| formula | symmetry | theory | result |
|---|---|---|---|
| Y3Bi2Te | Immm | r²SCAN+rVV10 | shortest Y–Bi bond length 3.11 Å; shortest Y–Te bond length 3.12 Å |
| CaNbRu | P4/nmm | r2SCAN | shortest Nb–Ru bond length 2.55 Å; shortest Ca–Ru bond length 3.33 Å |
| Sc2RhAl | P4/mmm | r2SCAN | shortest Sc–Al bond length 2.85 Å; shortest Sc–Rh bond length 2.85 Å |
| Cu2AuZn8 | Imm2 | r2SCAN | shortest Cu–Zn bond length 2.44 Å; dNN(Zn–Zn) 2.55 Å; shortest Au–Zn bond length 2.66 Å |